First-principles data

At the r2SCAN meta-GGA level, tetragonal ordered Ta0.5Nb0.5Zn (P4/mmm) shows a C_abs/V of a small sphere in water (400–700 nm) of 12 μm²/μm³ and a C_abs/V of a small sphere in water (700–1350 nm) of 6.1 μm²/μm³. According to r2SCAN meta-GGA, tetragonal MgHfAgIn (P4mm) has an E_f of -0.14 eV/atom. According to r2SCAN meta-GGA, cubic PuB6 (plutonium hexaboride) (Pm-3m) has an average Bader volume per Pu atom of 19.7 Å3 and an average Bader volume per B atom of 8.3 Å3. According to r2SCAN meta-GGA, DyPt2Ge2 (I4/mmm) has a C_abs/V of a small sphere in water (400–700 nm) of 23 μm²/μm³ and a C_abs/V of a small sphere in water (700–1350 nm) of 6.0 μm²/μm³.